Calculated properties

formula, symmetry, functional, formation energy from the elements [eV per atom]
trigonal FrEuMo₂O₈, P-3m1, r2SCAN+U, -2.35
orthorhombic CsKPtBi₂, Pmma, r2SCAN+rVV10, -0.45
tetragonal V₃MnPd₁₂, P4/mmm, DFT-r2SCAN, -0.30
trigonal Ca₂Pd₄InSn, P-3m1, DFT-r2SCAN, -0.74
rhombohedral Ba₆Pd₂PtAg, R3, DFT-r2SCAN, -0.47
monoclinic K₂V₃Br₈, C2/m, r2SCAN+U+rVV10, -1.41
monoclinic Ca₃Zn₂Ga₄, C2/m, DFT-r2SCAN, -0.51
triclinic C₁₇H₁₃CuIN₃S, P-1, r2SCAN+rVV10, -0.01
cubic Ba₁₂Zn₆In, Im-3, DFT-r2SCAN, -0.16
trigonal LaMgPd₂Zn₂, P-3m1, DFT-r2SCAN, -0.63
rhombohedral AuAlO₂, R-3m, DFT-r2SCAN, -2.08
monoclinic LiTi₃O₆, Cm, r2SCAN+U, -3.14
monoclinic Nd₃VO₄Se₃, Pm, DFT-r2SCAN, -2.65
C3H3F3N4, P21/c, r2SCAN+rVV10, -0.61
Y2RuGa3, R-3m, DFT-r2SCAN, -0.64
orthorhombic La₂NiP, Cmcm, r2SCAN+rVV10, -0.99
monoclinic TlBS₃, Cc, DFT-r2SCAN, -0.45
monoclinic Y₆Ge₂BiTe₃, C2/m, r2SCAN+rVV10, -1.43
tetragonal Zr₃Pd₄Bi₂Sb₂, I-42m, DFT-r2SCAN, -0.71
trigonal KSrNpBr₆, P-31c, r2SCAN+U, -2.11
monoclinic Ag₂Sn₃Br₈, C2/m, r2SCAN+rVV10, -0.66
CaHf2TiN4, Imma, DFT-r2SCAN, -1.78
V5Zn, Cmmm, DFT-r2SCAN, -0.02
cubic YMgCu₂, Fm-3m, DFT-r2SCAN, -0.17